Calculated properties

[DFT (r2SCAN)] Hf2AsN (R3m): mean Bader basin volume V_Bader of Hf = 13.1 Å3, mean Bader basin volume V_Bader of As = 22.1 Å3, mean Bader basin volume V_Bader of N = 12.7 Å3
[DFT (r2SCAN)] Sc4RhPt2 (R-3m, no. 166): mean Bader basin volume V_Bader of Sc = 11.2 Å3, mean Bader basin volume V_Bader of Rh = 22.5 Å3, mean Bader basin volume V_Bader of Pt = 33.4 Å3
[DFT (r2SCAN)] TaW3 (R-3m): C_abs/V of a small sphere in water (400–700 nm) = 12 μm²/μm³, C_abs/V of a small sphere in water (700–1350 nm) = 4.3 μm²/μm³
[DFT (r2SCAN)] Pb2CmSbO6 (C2/c, no. 15): V/N = 15 Å3/atom
[DFT (r2SCAN)] Sc4Zn (I4/mmm, no. 139): elastic stiffness C11 = 110 GPa, elastic stiffness C12 = 24.4 GPa, elastic stiffness C13 = 53.3 GPa, elastic stiffness C33 = 85.1 GPa, elastic stiffness C44 = 59.1 GPa, elastic stiffness C66 = 33.4 GPa
[r²SCAN+rVV10] CsAs4O6I (P6/mmm, no. 191): electron effective mass for density of states calculations = 0.47 m_e, effective density of states for electrons at T = 300 K = 8.1e+18 cm^-3, energy of the next conduction band above the lowest one = 0.10 eV, effective mass of a hole (m*h) = 0.98 m_e, mdh* = 3.5 m_e, effective DOS Nv (T = 300 K) = 1.7e+20 cm^-3
[DFT (r2SCAN)] Tl3OCl (P63/mmc, no. 194): non-SOC r2SCAN band gap = 1.66 eV
[DFT (r2SCAN)] chalcopyrite copper indium diselenide (I-42d, no. 122): number of electrons in occupied 3d states per Cu atom = 9.8, barycentre of the filled part of the Cu 3d band referenced to the Fermi energy = -1.83 eV, number of electrons in occupied 5s states per In atom = 1.1, barycentre of the filled part of the In 5s band referenced to the Fermi energy = -6.63 eV, number of electrons in occupied 5p states per In atom = 1.5, number of electrons in occupied 4p states per Se atom = 4.7
[r²SCAN+rVV10] Cs2RbTl2Br7 (I4/mmm): interband imaginary permittivity ε″ at 0.5 eV = 6.8, interband imaginary permittivity ε″ at 0.75 eV = 0.86, interband imaginary permittivity ε″ at 1 eV = 0.00, interband imaginary permittivity ε″ at 1.25 eV = 0.00, interband imaginary permittivity ε″ at 1.5 eV = 0.00, interband imaginary permittivity ε″ at 2 eV = 0.70
[r²SCAN+rVV10] AlS (aluminum monosulfide) (P63/mmc, no. 194): hole eff. mass (ab plane) = 5.1 m_e, hole effective mass along the c axis = 0.28 m_e
[DFT (r2SCAN)] La3ZnAl2 (P4/mmm, no. 123): interband imaginary permittivity ε″ at 3 eV = 9.9, interband imaginary permittivity ε″ at 5 eV = 4.7
[DFT (r2SCAN)] Ba3Cu2Sn4 (C2/m, no. 12): calculated band gap = 0.0 eV
[DFT (r2SCAN)] Ca2Pd12P7 (P-3, no. 147): CIE 1976 lightness = 77, CIELAB a* = -1, CIE b* = 10, chroma (C*ab) = 10
[DFT (r2SCAN)] Hf5Co6Zn (Immm, no. 71): site-projected magnetic moment of Zn = -0.05 μB
[DFT (r2SCAN)] Y2Rh2Al3 (C2/m, no. 12): V/N = 19 Å3/atom
[DFT (r2SCAN)] TaNb3Cr8 (P3m1): bulk modulus = 247 GPa
[r²SCAN shifted to the HSE06 gap] CaMg2As2 (P-3m1, no. 164): n⊥c (λ = 589 nm) = 3.12, refractive index for 589 nm light polarised parallel to the c-axis = 3.24
[r²SCAN+U] CaFe3Ti4O12 (Im-3, no. 204): elastic stiffness C11 = 397 GPa, elastic stiffness C12 = 127 GPa, elastic stiffness C44 = 99.8 GPa
[r²SCAN+U] LiPuCl5 (C2/c, no. 15): V/N = 31 Å3/atom
[hybrid DFT (HSE06)] Na3RhF7 (Cm, no. 8): max abs(m) in Rh atomic spheres = 0.61 μB
[DFT (r2SCAN)] CoZnSb (F-43m, no. 216): C_abs/V of a small sphere in water (400–700 nm) = 17 μm²/μm³, C_abs/V of a small sphere in water (700–1350 nm) = 7.9 μm²/μm³
[DFT (r2SCAN)] Nb2Cr3Ru (P63/mmc): V/N = 15 Å3/atom
[DFT (r2SCAN)] Sc2Ni3Ga (P63/mmc, no. 194): number of electrons in occupied 3d states per Sc atom = 1.9, barycentre of the filled part of the Sc 3d band referenced to the Fermi energy = -2.19 eV, number of electrons in occupied 3d states per Ni atom = 8.8, barycentre of the filled part of the Ni 3d band referenced to the Fermi energy = -2.12 eV, number of electrons in occupied 4s states per Ga atom = 1.3, barycentre of the filled part of the Ga 4s band referenced to the Fermi energy = -7.32 eV
[r²SCAN+rVV10] Sc2OCl3 (C2/m): principal component of the electric field gradient at the oxygen site = 1.14 ×10²¹ V/m², O quadrupolar asymmetry parameter ηQ = 0.35, O quadrupolar coupling constant CQ (absolute value) = 0.704 MHz, highest O NQR frequency = 0.206 MHz